DFT results

Calculations on a Ti atom (bonded to 3 N at 2.04 to 2.13 Å, 1 O at 2.25 Å and 1 Si at 2.57 Å; bonded to the added Si; in the electrode's outer plane that the polarization points towards) at Si on Zr's site (2.1 Å into the orthorhombic Hf0.5Zr0.5O2 from the electrode's outer plane that the polarization points towards) in a stack of orthorhombic Hf0.5Zr0.5O2 between TiN(111) electrodes with r²SCAN (remark: one small model of the interface; includes a wider rearrangement of the stack; atoms move off their sites; the stack's own moments are left out) yield a net atomic charge of Ti from Bader analysis of the ground state of 1.37 e.